DFT results

Calculations on p-type transport in monoclinic K₃Sb₂(NO₃)₂F₇ (space group C2/m, No. 12) with r2SCAN with spin–orbit coupling (remark: The holes are so heavy that they may hop rather than move in bands, which the calculation assumes) yield a thermopower at 300 K for a doping level of 1e+18 cm⁻³ of 727 uV/K, a thermopower at 300 K for a doping level of 1e+19 cm⁻³ of 528 uV/K, a thermopower at 300 K for a doping level of 1e+20 cm⁻³ of 330 uV/K and a thermopower at 300 K for a doping level of 1e+21 cm⁻³ of 129 uV/K.

Calculations on p-type transport in trigonal WMo₂Te₄Se₂ (space group P3m1, No. 156) with r2SCAN with spin–orbit coupling (remark: The undoped crystal's own electrons and holes change the coefficient by 10 μV/K or more up to 10¹⁹ per cm³ at 600 K and up to 10²⁰ at 900 K, and the second set's often at heavier doping and lower temperature too. Those values, of which some even have their sign reversed, hang on the gap, and on giving electrons and holes the same relaxation time. r2SCAN usually makes a gap too narrow. HSE06 gives these bands a gap of 0.71 eV) yield a thermopower at 300 K for a doping level of 1e+18 cm⁻³ of 538 uV/K, a thermopower at 300 K for a doping level of 1e+19 cm⁻³ of 340 uV/K, a thermopower at 300 K for a doping level of 1e+20 cm⁻³ of 147 uV/K and a thermopower at 300 K for a doping level of 1e+21 cm⁻³ of 52 uV/K.

Calculations on holes in cubic YOF (space group F-43m) with HSE06 with spin–orbit coupling yield a thermopower at 300 K for a doping level of 1e+18 cm⁻³ of 874 uV/K, a thermopower at 300 K for a doping level of 1e+19 cm⁻³ of 676 uV/K, a thermopower at 300 K for a doping level of 1e+20 cm⁻³ of 478 uV/K and a thermopower at 300 K for a doping level of 1e+21 cm⁻³ of 287 uV/K.

Calculations on p-type transport in orthorhombic strontium stannate (space group Pnma, No. 62) with HSE06 with spin–orbit coupling yield a thermopower at 300 K for a doping level of 1e+18 cm⁻³ of 674 uV/K, a thermopower at 300 K for a doping level of 1e+19 cm⁻³ of 476 uV/K, a thermopower at 300 K for a doping level of 1e+20 cm⁻³ of 283 uV/K and a thermopower at 300 K for a doping level of 1e+21 cm⁻³ of 120 uV/K.